Simulation summary

(100) orthorhombic tantalum(V) oxide surface (Cmmm), 5.8 Å slab by HSE06@PBE -> theoretical band gap 4.14 eV [measured: bulk Ta2O5 (phase not stated): band gap 4.0 eV]
orthorhombic ordered Si0.5Ge0.5 (Ama2), neutral vacant germanium site (next to 1 Ge and 3 Si), supercell of 32 atoms, under germanium-rich conditions by rSCAN (remark: doubtful: it includes the strain energy of another functional's geometry) -> formation energy 2.97 eV
tetragonal Cs2Pb2Br5Cl (I4/mmm) by PET-MAD-S 1.6+D3(BJ) (machine-learned potential) -> bulk modulus 22 GPa
anatase-type stannic oxide by DFT-HSE06 -> theoretical widest gap near the Fermi level 3.388 eV, theoretical gap between filled and empty levels 3.388 eV [measured: SnO2 (P42/mnm): band gap 3.5 eV (n-type electrode)]
cubic ordered Cs0.875K0.125F (Fm-3m) by optB88-vdW (remark: doubtful: it includes the strain energy of another functional's geometry) -> energy of mixing from CsF and KF in the Fm-3m structure 17.36 meV/atom
monoclinic TaGeSi (Cm) by DFT (LDA) -> density of states within about 0.4 eV of the Fermi level 0.294 states/eV per atom
Ga2SeS (R3m), sheet, 1 layer by HSE06@PBE -> theoretical smallest direct gap 3.195 eV
trigonal ordered InSe0.5S0.5 (P3m1), two-dimensional crystal, 4 ML by PBE+D3(BJ) (remark: doubtful) -> electron affinity 4.66 eV